r2SCANh gives Ti2HfO6 [P-31m, #162] a magnetization M of 0.00 μ_B/atom.
r2SCAN+U gives CrICl [C2/c, #15] a magnetization M of 0.00 μ_B/atom.
r²SCAN gives ReTaN [P4/nmm, #129] a magnetization M of 0.00 μ_B/atom.
r2SCAN+U predicts that Ac2MnNiO6 [R-3, #148] has a magnetization M of 0.50 μ_B/atom.
r²SCAN gives EuNiIr [Cmcm] a magnetization M of 2.10 μ_B/atom.
r²SCAN predicts that Sr2Cu8Ga9 [R-3m] has a magnetization M of 0.00 μ_B/atom.
r2SCAN+rVV10 predicts that mercury(II) selenide [R-3, #148] has a magnetization M of 0.00 μ_B/atom.
PBE gives AlNi4B4 [Immm, #71] a magnetization M of 0.00 μ_B/atom.
r²SCAN predicts that Ru3CeSi2 [Cccm, #66] (remark: the magnetic order is undecided) has a magnetization M of 0.06 μ_B/atom.
r²SCAN gives Ti2ThN4 [Pna21, #33] a magnetization M of 0.00 μ_B/atom.
r²SCAN predicts that WPb2CaO6 [R3, #146] has a magnetization M of 0.00 μ_B/atom.
PBE predicts that Rh3La4As2Te2 [Imm2, #44] has a magnetization M of 0.00 μ_B/atom.
r²SCAN gives Ga4Zn2Sr3 [P-3m1, #164] a magnetization M of 0.00 μ_B/atom.
r2SCAN+U gives CrBa3O5 [P4/mbm, #127] a magnetization M of 0.00 μ_B/atom.
r2SCAN+U predicts that Rb3CoO5 [P21/m, #11] has a magnetization M of 0.00 μ_B/atom.
r²SCAN gives Hf6GeAs2 [P-62m, #189] a magnetization M of 0.00 μ_B/atom.